First-principles data

SiCl4 adsorbed on Co/Si-terminated CoSi(100) precovered with 3.4 PF3 per nm², 1.17 nm² cell by rev-vdW-DF2 (remark: this method missed its lab check on clean surfaces) => E_ads (negative if bound) -0.67 eV, weakening of adsorption relative to the clean surface (positive if weaker) -0.04 eV
tetragonal WSi2(112) slab with one atom of its terminating Si plane replaced by Zr by RPBE on rescaled rev-vdW-DF2 geometries (remark: the same calculation in rev-vdW-DF2 missed its lab check on pure metals) => substitution energy of Zr for Si relative to bulk Zr and bulk Si -0.34 eV, segregation energy ΔE_seg referenced to a like site 4.4 Å beneath the surface (negative values favour this site) -1.75 eV
gaseous InI, name: indium monoiodide by binary-encounter-Bethe (BEB) theory on G0W0 levels//ωB97X-D3(BJ) (remark: not checked against measurements) => peak position of the electron-impact ionization cross section 54 eV
polar orthorhombic (Pca21) HfO2 with Ca on 6.25% of the cation sites and compensating vacancies on 3.12% of the O sites, (111) film at -2% biaxial strain, one quasi-random Hf30Ca2O62 cell, uniform polarization reversal with oxygen crossing the cation planes, through Pbcm by DFT (LDA) (remark: not checked against measurements) => ferroelectric switching barrier 140.2 meV per formula unit, E_reversed − E_initial (dopants fixed in place) 1.1 meV per formula unit, half the switched polarization along c 63.8 μC/cm2
Al(N(CH3)2)3 adsorbed on Al/Ni-terminated NiAl(110) precovered with 1.2 iPr-dad per nm², 1.64 nm² cell, iPr-dad: 1,4-diisopropyl-1,4-diazabutadiene by rev-vdW-DF2 (remark: this method missed its lab check on clean surfaces) => E_ads (negative if bound) -2.07 eV, weakening of adsorption relative to the clean surface (positive if weaker) 0.50 eV
structurally distorted (100)-oriented cubic TaN with a bare surface, surface Ta atom (bonded to 5 N, and to O of the adsorbate; 0.5 Å below the adsorbate-free surface's top heavy atom) beside reacted SOCl2 (split into OS (on Ta) and 2 × Cl (on Ta)), surface concentration Γ = 0.65 nm⁻² by PBEsol ΔSCF on r²SCAN+rVV10 geometries (remark: its lab check passed, but had no case like this; the thin slab distorts; the surface is metastable, as it has a lower form; the slab is probably too thin, so it may be 0.4 eV off; other products may be lower) => Ta 4f7/2 BE shift from the substrate signal -0.01 eV
amorphous In-Zn-O with In:Zn = 1:1, O atom (bonded to 2 In and 2 Zn; 3.98 Å from the defect) at interstitial H (charge -1; as H on metal; nearest metals In at 1.9 Å, In at 2.0 Å, In at 2.6 Å, In at 3.2 Å and In at 3.5 Å) by HSE06 on r²SCAN geometries (remark: such values missed their lab check; a learned potential made the glass; usually not the lowest form at this charge) => ¹⁷O NMR quadrupolar coupling parameter C_Q 1.47 MHz
polar orthorhombic (Pca21) HfO2 with Y on 12.5% of the cation sites and compensating vacancies on 3.12% of the O sites, (001) film at -2% biaxial strain, one quasi-random Hf28Y4O62 cell, single domain, axis 1 the long one and 3 along the polarization as counted from fluorite by r²SCAN+rVV10 => clamped-ion term e33^(0) 0.52 C/m², e33 (internal-strain contribution) -0.89 C/m², clamped-ion elastic stiffness constant c33 459 GPa
Bi at the coincidence interface of Cu(111) with cubic (3C) SiC(111) terminated by Si, 1 solute per 0.72 nm², 13:9 surface unit cell match, twist angle 13.9°, SiC strain -1.4% and -1.4% by RPBE (remark: the same calculation in r2SCAN missed its lab check; an idealized interface, with no sites tried inside the SiC; the conductor would break within itself first) => Rice-Wang change in work of separation per solute atom, solute on the Cu fracture surface (negative if embrittling) -1.60 eV
a single Nb adatom on bare MgO(100) by transition-state theory on HSE06//r²SCAN+rVV10 with r²SCAN+rVV10's prefactor (remark: the same calculation in r2SCAN+rVV10 missed its lab check on barriers) => surface-diffusion hop rate per path, lowest-barrier direction, 25 °C 150 s⁻¹, surface-diffusion hop rate per path, lowest-barrier direction, 100 °C 14000 s⁻¹, surface-diffusion hop rate per path, lowest-barrier direction, 250 °C 2.3e+06 s⁻¹, surface-diffusion hop rate per path, lowest-barrier direction, 400 °C 3.9e+07 s⁻¹
Au/ZrN(100) (single adatom, bare surface) by RPBE (remark: the same calculation in r2SCAN+rVV10 missed its lab check on metal adatoms; the program warned about an electronic state) => E_ads (vs. isolated atom, negative = bound) -2.696 eV
outward diffusion of fluorine at the Si/Ti-terminated C54-TiSi2(131) surface, axes a < b < c, the most weakly bound atom of an adsorbed layer of 9.5 F atoms/nm² (7 per cell), with the others left on the surface, from its most stable site up to 2.15 Å deep to that on the surface by r²SCAN+rVV10 on rescaled rev-vdW-DF2 geometries (remark: not checked against measurements; metastable, as a structure with a displaced host atom lies over 1 eV lower; the saddle leads to a state with another adatom moved) => overall electronic energy barrier (w/o ZPVE) 0.10 eV
Ge(100)-2×1 saturated with one SH and one H per dimer (SH groups aligned on one side of the row), band of the Ge-H stretch of GeH bonded to three Ge (4 modes per cell) at the reacting site before the step S-H* + HfCl4 → S-HfCl3* + HCl, lateral cell size 1.3 nm² by rev-vdW-DF2 (remark: not checked against measurements) => absolute IR intensity A per cell (E-field perpendicular to the surface) 40 km/mol
hafnon (HfO4Si), substitutional vanadium on the hafnium site, charge -2, spin 3/2, about C2v symmetry, nucleus: O with 1 Si at 1.60 Å, 1 V at 2.12 Å and 1 Hf at 2.16 Å, 2.12 Å from the atom with the most spin, mean of 2 alike by DFT-HSE06 => Fermi contact hyperfine coupling a_iso of ¹⁷O 4.15 MHz, anisotropic part b of the ¹⁷O hyperfine interaction (A∥ = a_iso + 2b) 0.18 MHz, integrated spin magnetization in the atom's Voronoi volume 0.031 electrons, s contribution to the site's PAW-sphere spin magnetisation -0.002 electrons, p-orbital spin population in the atom's PAW sphere -0.002 electrons
Ni-for-Si substitutional defect at the coincidence heterointerface between C54 TiSi2(001) and two stacked graphene sheets, substituting on the most open Si site, one solute atom per 0.59 nm², matched at 1:4 surface cells, rotated by 0.1°, graphene strained by -2.8% and -3.4%, with a the shortest axis and c the longest by r²SCAN+rVV10 (remark: not checked against measurements; an idealized interface, with no sites tried inside the graphene; the solute relaxes over 1 Å off that site) => E_seg relative to a substitutional site in bulk TiSi2 (negative if bound) -1.29 eV
Ag at the Σ5 (310)[001] symmetric tilt grain boundary in bcc W, substituting for W 2.1 Å from the boundary plane, one solute atom per 0.79 nm² by DFT-r2SCAN (remark: this method missed its lab check) => ΔE_seg (bulk W substitutional reference, negative = exothermic segregation) -0.61 eV
aqueous oxidation of the Si-Si bond of SiH(OH)-SiH2 in the ring SiH(OH)(SiH2)5 (a cluster model of amorphous silicon) by peracetic acid, reactants plus 3 explicit H2O, etchant conc. 1 M, multistep oxidative route by ωB97M-V/SMD//B3LYP-D4 (remark: this method missed its lab check; the change with temperature is unreliable) => ΔG‡(80 °C, largest rise from reactants or any earlier minimum) 88.9 kJ mol⁻¹, log10(k_Eyring/s⁻¹) per bond at 80 °C with 1 mol/L etchant -0.3
β-Ga2O3 (010) surface without adsorbates, Cl atom (bonded to Ga of the surface; accepting an H bond from O) of reacted HCl (split into Cl (on Ga) and H (on O)), surface concentration Γ = 0.73 nm⁻² by HSE06 ΔSCF on r²SCAN+rVV10 geometries (remark: not checked against measurements; the surface is metastable, as it has a lower form; other products may be lower) => Cl 2p3/2 binding energy shift relative to Cl bonded to H in gas-phase HCl -2.81 eV
the reaction HCOOH* → COOH* + H* on Ru(0001) precovered with 5.9 Cl per nm², 1.02 nm² cell by rev-vdW-DF2 (remark: this method missed its lab check on clean surfaces' barriers) => activation energy from the adsorbed reactant 0.75 eV, reverse reaction barrier with respect to separately adsorbed products 0.99 eV, TS energy shift, covered minus clean surface, gas-referenced 0.52 eV
surface reaction Si3H8(ads) → SiH3SiHSiH3(ads) + H(ads) on Ni/Si-terminated NiSi(111) initially covered with CO at 8.6 per nm², simulation cell of 1.16 nm² in the surface plane by rev-vdW-DF2 (remark: this method missed its lab check on clean surfaces' barriers; the surface itself rearranges; the barrier may be too high, as the path starts above the reactants' lowest state; the layer rearranges into a higher form than its reference, and a lower one may exist) => activation energy from the adsorbed reactant 1.74 eV
a-InGaZnO (In:Ga:Zn = 5:1:3), O atom (bonded to 2 In and 1 Ga; 3.74 Å from the defect) at interstitial H (charge +1; as a hydroxyl; nearest metals Ga at 2.3 Å, In at 2.5 Å, Ga at 2.8 Å, In at 2.9 Å and Zn at 3.0 Å) by DFT-r2SCAN (remark: not checked against measurements; a learned potential made the glass; includes a lasting rearrangement of the glass; without the cell's charged background, about 0.2 eV higher per unit of positive charge; with the core hole its sign may differ) => initial-state O 1s core-level binding energy shift relative to the O average in the defect-free film 0.03 eV, initial-state contribution to the O 1s binding energy shift, referenced to the same atom with no defect present 0.27 eV
Mo2Cl10 as a crystalline solid, molecular crystal, space group P21/c, Z = 4 in the primitive cell by rev-vdW-DF2 (remark: this method missed its lab check on differences between like compounds; melting and decomposition are ignored; the crystal's vibrations may need more k-points; the crystal's electronic state is unsure; this functional's sublimation energies depend on the pseudopotentials) => decimal logarithm of the saturated vapour pressure in Pa at 25 °C -1.7, decimal logarithm of the saturated vapour pressure in Pa at 75 °C 0.7, decimal logarithm of the saturated vapour pressure in Pa at 125 °C 2.4, decimal logarithm of the saturated vapour pressure in Pa at 175 °C 3.8, T_subl at p_sat = 1 Torr 389 K
OH-terminated α-cristobalite SiO2(101) with 4.9 OH nm⁻² as single silanols, reaction O-Si(SiCl3)Cl2* + N2H4 → O-Si(SiCl3)Cl(NHNH2)* + HCl (co-reactant's ligand exchange; following O-H* + Si2Cl6 → O-Si(SiCl3)Cl2* + HCl; the grafted Si is bonded to one O of the surface; SiCl3 = trichlorosilyl), periodic cell with a 1.63 nm² cross section by HSE06-D3(BJ)//r²SCAN+rVV10 with a CCSD(T) cluster correction (remark: r2SCAN+rVV10 missed its lab check on barriers; the saddle covers only part of the step) => E(TS) − E(adsorbed reactants) 0.72 eV, saddle-point energy relative to the reactant asymptote -0.25 eV, overall Ea (max. rise from any state to a later state, incl. desorption) 0.98 eV
asymmetric 37° grain boundary (-3 1 5)/(7 -3 -8) in L10 TiAl by DFT-r2SCAN (remark: without spin, though a magnetic state lies lower) => distance from the center of the largest interstitial hole to the nearest nucleus 2.32 Å